{"compound": "tetragonal Mo3 Nb2", "space_group": "#123", "system": "(1 1 0) face, 9.0 Å film", "method": "r2SCAN+SOC", "DOS within ~0.2 eV of E_F [states/eV per atom]": 0.716}
{"compound": "Ti2TaC2N", "space_group": "P-3m1", "system": "(10-10) surface, 10.6 Å film", "method": "WC", "DOS within ~0.2 eV of E_F [states/eV per atom]": 0.377}
{"compound": "Au4Zn", "space_group": "R-3m", "method": "vdW-DF2", "DOS within ~0.2 eV of E_F [states/eV per atom]": 0.300}
{"compound": "Ni4 Rh3", "system": "slab cut parallel to the (001) plane, about 12 Å thick ({100} on the underlying cubic axes), with Co for the outermost Rh", "method": "HISS", "DOS within ~0.2 eV of E_F [states/eV per atom]": 0.248, "spin polarization near the Fermi level [%]": -1.06, "maximum local spin moment [μB]": 2.471}
{"compound": "SrZnGa2Sn", "space_group": "Imm2", "system": "(100) surface, 8.9 Å film", "method": "HSE06 hybrid DFT", "remark": "doubtful", "DOS within ~0.2 eV of E_F [states/eV per atom]": 0.289}
{"compound": "orthorhombic C2 Hf1 Ti1", "space_group": "#59", "method": "r2SCAN meta-GGA", "DOS within ~0.2 eV of E_F [states/eV per atom]": 0.129}
{"compound": "Hf2Pt3Pd", "space_group": "P4mm", "system": "(110) surface, 9.7 Å film", "method": "DFT (PBEsol)", "remark": "doubtful", "DOS within ~0.2 eV of E_F [states/eV per atom]": 0.426}
{"compound": "tetragonal In1 Pd7", "space_group": "#139", "method": "SG4", "DOS within ~0.2 eV of E_F [states/eV per atom]": 1.315}
{"compound": "orthorhombic iron dinitride", "space_group": "#58", "method": "TM", "DOS within ~0.2 eV of E_F [states/eV per atom]": 0.633}
{"compound": "trigonal C1 N3 Nb2 Ta2", "space_group": "#164", "method": "optB88-vdW", "DOS within ~0.2 eV of E_F [states/eV per atom]": 0.388}
{"compound": "Au6Ag2Ge", "space_group": "Cmmm", "system": "(010) surface, 21.1 Å film", "method": "EV93", "DOS within ~0.2 eV of E_F [states/eV per atom]": 0.361}
{"compound": "orthorhombic Ni1 Rh3", "space_group": "#47", "method": "v2-sregTM", "DOS within ~0.2 eV of E_F [states/eV per atom]": 1.514, "average electron speed at the Fermi level [10⁵ m/s]": 2.865}
{"compound": "trigonal In1 Mg2 Y3", "space_group": "#164", "system": "(11-20) face, 10.6 Å film", "method": "SOGGA", "DOS within ~0.2 eV of E_F [states/eV per atom]": 1.141}
{"compound": "Sr2MgAu", "space_group": "P4/mmm", "system": "(110) surface, 10.8 Å film", "method": "r2SCAN meta-GGA", "DOS within ~0.2 eV of E_F [states/eV per atom]": 0.781}
{"compound": "Sn1 Zr2", "system": "slab cut parallel to the (100) plane, about 8 Å thick, with Ge for the outermost Sn", "method": "DFT (PBEsol)", "DOS within ~0.2 eV of E_F [states/eV per atom]": 1.180}
{"compound": "Sb4SeTe5", "space_group": "Imm2", "system": "(100) surface, 8.7 Å film", "method": "SCAN+rVV10", "DOS within ~0.2 eV of E_F [states/eV per atom]": 0.358}
{"compound": "Ca1 La1 S2", "system": "slab cut parallel to the (110) plane, about 12 Å thick ({100} on the underlying cubic axes)", "method": "r2SCAN meta-GGA", "DOS within ~0.2 eV of E_F [states/eV per atom]": 0.356}
{"compound": "MgGa2", "space_group": "P63/mmc", "system": "(0001) surface, 13.6 Å film", "method": "optB88-vdW", "remark": "doubtful", "DOS within ~0.2 eV of E_F [states/eV per atom]": 0.428}
{"compound": "monoclinic Co1 Ni1 Si2", "space_group": "#4", "system": "(1 0 0) face, 13.2 Å film", "method": "DFT (PBEsol)", "DOS within ~0.2 eV of E_F [states/eV per atom]": 0.341}
{"compound": "orthorhombic Al2 Co1 Hf1", "space_group": "#63", "system": "(0 0 1) face, 6.6 Å film", "method": "DFT-LDA", "DOS within ~0.2 eV of E_F [states/eV per atom]": 0.782}
{"compound": "orthorhombic Nb1 Sb1 Zr1", "space_group": "#62", "system": "(1 0 0) face, 11.0 Å film", "method": "optB88-vdW", "DOS within ~0.2 eV of E_F [states/eV per atom]": 0.749}
{"compound": "hexagonal Ge2 In3 Mg3 Ni1", "space_group": "#189", "system": "(10-10) face, 12.5 Å film", "method": "HSE06 hybrid DFT", "DOS within ~0.2 eV of E_F [states/eV per atom]": 0.264}
{"compound": "hexagonal Ge2 Ru1 Sc6", "space_group": "#189", "system": "(10-10) face, 12.5 Å film", "method": "N12", "DOS within ~0.2 eV of E_F [states/eV per atom]": 0.955}
{"compound": "Al1 Ga1 Zn2 Zr2", "system": "slab cut parallel to the (11-20) plane, about 8 Å thick, with Sn for the outermost Al", "method": "r2SCAN meta-GGA", "DOS within ~0.2 eV of E_F [states/eV per atom]": 0.474}
{"compound": "rhombohedral Co1 Cu2 Pt2", "space_group": "#166", "system": "(10-11) face, 4.6 Å film", "method": "r2SCAN meta-GGA", "DOS within ~0.2 eV of E_F [states/eV per atom]": 0.563, "spin polarization near the Fermi level [%]": -37.39, "maximum local spin moment [μB]": 2.280}
{"compound": "Ni1 O2 Pt1", "system": "slab cut parallel to the (11-20) plane, about 7 Å thick (on the ordered crystal's own axes), with Co for the outermost Ni", "method": "DFT (PBEsol)", "DOS within ~0.2 eV of E_F [states/eV per atom]": 0.645, "spin polarization near the Fermi level [%]": -17.68, "maximum local spin moment [μB]": 1.341}
{"compound": "C3 Hf1 Zr2", "system": "slab cut parallel to the (10-10) plane, about 11 Å thick ({211} on the underlying cubic axes), with Si for the outermost C", "method": "DFT (PBEsol)", "DOS within ~0.2 eV of E_F [states/eV per atom]": 0.403}
{"compound": "rhombohedral Pd1 Rh2 Ru1", "space_group": "#166", "system": "(11-20) face, 4.0 Å film", "method": "HSE06 hybrid DFT", "DOS within ~0.2 eV of E_F [states/eV per atom]": 0.786}
{"compound": "orthorhombic Co1 Hf1 Si1", "space_group": "#62", "system": "(0 0 1) face, 7.0 Å film", "method": "HSE06 hybrid DFT", "DOS within ~0.2 eV of E_F [states/eV per atom]": 0.728}
{"compound": "SnBiSe3", "space_group": "P21/m", "method": "r2SCAN+D3(BJ)+SOC", "DOS within ~0.2 eV of E_F [states/eV per atom]": 0.371}
{"compound": "trigonal Ga1 In1 Ni4 Zr2", "space_group": "#164", "system": "(10-10) face, 10.8 Å film", "method": "DFT (PBEsol)", "DOS within ~0.2 eV of E_F [states/eV per atom]": 0.720}
{"compound": "orthorhombic Sb1 Sc2 Se1", "space_group": "#59", "system": "(0 0 1) face, 20.7 Å film", "method": "v2-sregTM", "DOS within ~0.2 eV of E_F [states/eV per atom]": 0.519}